compound, symmetry, system, method, remark, result
"interstitial Ca atom in amorphous hydrogenated silicon carbonitride, a-SiCN:H, containing 39 at.% H", -, E_F halfway between the valence and conduction band edges, r2SCAN+rVV10 on r2SCAN geometries, not checked against measurements; the glass is a bond-switching model; no lower charge was tried, most stable charge state 0.00 e
extra Ga atom in porous organosilicate glass (SiCOH) with two methyl groups to three Si, -, E_F halfway between the valence and conduction band edges, r2SCAN+rVV10 on r2SCAN geometries, not checked against measurements; the glass is a bond-switching model, most stable charge state 1 e
added Cu atom in a-Zn2SiO4, -, E_F halfway between the valence and conduction band edges, r2SCAN, not checked against measurements; a learned potential made the glass, most stable charge state 1 e
added Li atom in a-SnO2, -, E_F halfway between the valence and conduction band edges, r2SCAN+rVV10 on r2SCAN geometries, not checked against measurements; a learned potential made the glass, most stable charge state 1 e
interstitial Rb in organosilicate glass (SiCOH) with a CH3/Si ratio of 2/3, -, E_F halfway between the valence and conduction band edges, r2SCAN, not checked against measurements; the glass is a bond-switching model, most stable charge state 1 e
hexagonal SiC, #186, "copper on the silicon sublattice at the Si core of a basal 30° Shockley partial, 4H polytype, Burgers vector 1/3⟨1-100⟩, line along ⟨11-20⟩, glide plane (0001), core structure: glide set, with its core atoms paired along the line, one defect per 12.3 Å of line", HSE06 on r2SCAN geometries, not checked against measurements, "most stable charge state (at the core, Fermi level at mid-gap) 0.00 e; most stable charge state (in the bulk, Fermi level at mid-gap) -1 e; transition level above the bulk valence band (+1/0, at the core) 0.76 eV; transition level above the bulk valence band (0/-1, at the core) 1.71 eV; transition level above the bulk valence band (-1/-2, at the core) 2.92 eV; transition level above the bulk valence band (+1/0, in the bulk) 0.05 eV"
an extra Li atom in amorphous SiOCN with 11% H, -, Fermi level at mid-gap, r2SCAN+rVV10 on r2SCAN geometries, not checked against measurements; the glass is a bond-switching model, most stable charge state 1 e
surplus Ru atom in BPSG with three B and two P atoms per 14 Si atoms, -, E_F halfway between the valence and conduction band edges, DD-PBE0 on r2SCAN geometries, not checked against measurements; the glass is a bond-switching model, most stable charge state 1 e
added Li atom in a-MgSiO3, -, E_F halfway between the valence and conduction band edges, HSE06 on r2SCAN geometries, not checked against measurements; a learned potential made the glass, most stable charge state 1 e
an extra Ru atom in amorphous Zn2SiO4, -, Fermi level at mid-gap, r2SCAN, not checked against measurements; a learned potential made the glass, most stable charge state 2 e
an extra Sn atom in hydrogenated amorphous silicon nitride (SiN:H) with 20% H, -, Fermi level at mid-gap, DD-PBE0 on r2SCAN geometries, not checked against measurements; the glass is a bond-switching model; no lower charge was tried; the guest binds to a flaw of the glass in some cells, most stable charge state 0.00 e
additional Cu atom in carbon-doped oxide (SiCOH) with one methyl per Si atom, -, E_F halfway between the valence and conduction band edges, r2SCAN, not checked against measurements; the glass is a bond-switching model, most stable charge state 1 e
added Zn atom in a-AlN, -, E_F halfway between the valence and conduction band edges, DD-PBE0 on r2SCAN geometries, not checked against measurements; a learned potential made the glass; no lower charge was tried, most stable charge state 2 e
added Ru atom in a-Y2Si2O7, -, E_F halfway between the valence and conduction band edges, HSE06 on r2SCAN geometries, not checked against measurements; a learned potential made the glass, most stable charge state 2 e
an extra Mg atom in amorphous Ta2O5, -, Fermi level at mid-gap, r2SCAN+rVV10 on r2SCAN geometries, not checked against measurements; a learned potential made the glass, most stable charge state 2 e
added Li atom in a-In2O3, -, E_F halfway between the valence and conduction band edges, r2SCAN+rVV10 on r2SCAN geometries, not checked against measurements; a learned potential made the glass, most stable charge state 1 e